First-principles data

Cu5Pd (Cmmm, No. 65) by HSE06 => calculated energy band gap 0.00 eV
Pb4ZnSSe4 (Imm2, No. 44) by HISS => calculated energy band gap 0.98 eV